CoNiAs in Pnma
functional: r2SCAN
R(450 nm): 46 %
R(550 nm): 55 %
R(633 nm): 55 %
R(650 nm): 55 %

Ta2Ni21B6 in Fm-3m
functional: r2SCAN
R(450 nm): 52 %
R(550 nm): 56 %
R(633 nm): 57 %
R(650 nm): 56 %

Sc$_5$RhAg$_4$ in P4/mmm, tetragonal
functional: r2SCAN
R(450 nm): 34 %
R(550 nm): 33 %
R(633 nm): 46 %
R(650 nm): 48 %

Zr2GaN in R3m
functional: r2SCAN
R(450 nm): 49 %
R(550 nm): 50 %
R(633 nm): 51 %
R(650 nm): 50 %

ZrZnGe in P4/nmm, tetragonal
functional: r2SCAN
R(450 nm): 54 %
R(550 nm): 49 %
R(633 nm): 47 %
R(650 nm): 47 %

ScTe$_2$ in Immm, orthorhombic
functional: r2SCAN+rVV10
R(450 nm): 42 %
R(550 nm): 37 %
R(633 nm): 35 %
R(650 nm): 36 %

TaPd$_6$Ga in P4/mmm, tetragonal
functional: r2SCAN
R(450 nm): 62 %
R(550 nm): 61 %
R(633 nm): 60 %
R(650 nm): 61 %

PdPt$_4$Cu$_4$ in I4/mmm, tetragonal
functional: r2SCAN
R(450 nm): 58 %
R(550 nm): 63 %
R(633 nm): 71 %
R(650 nm): 72 %

LaMgSn$_2$ in P4/mmm, tetragonal
functional: r2SCAN
R(450 nm): 57 %
R(550 nm): 59 %
R(633 nm): 64 %
R(650 nm): 65 %

Ca$_2$ZnN in Cmcm, orthorhombic
functional: r2SCAN
R(450 nm): 38 %
R(550 nm): 43 %
R(633 nm): 45 %
R(650 nm): 44 %

BiScS$_2$ in R$\bar{3}$m, rhombohedral
functional: r2SCAN
R(450 nm): 28 %
R(550 nm): 42 %
R(633 nm): 33 %
R(650 nm): 32 %

YNi$_5$P$_2$ in Immm, orthorhombic
functional: r2SCAN
R(450 nm): 42 %
R(550 nm): 50 %
R(633 nm): 55 %
R(650 nm): 56 %

Ta$_2$V$_3$Ge in P6$_3$/mmc, hexagonal
functional: r2SCAN
R(450 nm): 55 %
R(550 nm): 56 %
R(633 nm): 61 %
R(650 nm): 61 %

NiTi3S6 in R-3
functional: r2SCAN
R(450 nm): 32 %
R(550 nm): 35 %
R(633 nm): 36 %
R(650 nm): 37 %

SrInSi in C2/m, monoclinic
functional: r2SCAN
R(450 nm): 41 %
R(550 nm): 43 %
R(633 nm): 47 %
R(650 nm): 49 %

La2Ir4Ga3Sn in P-4m2
functional: r2SCAN
R(450 nm): 52 %
R(550 nm): 52 %
R(633 nm): 55 %
R(650 nm): 56 %